First-principles data

CoIrGe2 (Pmn21), uniaxially strained by +1% along [010]
functional: LDA
density of states within about 0.2 eV of the Fermi energy: 0.745 states/eV per atom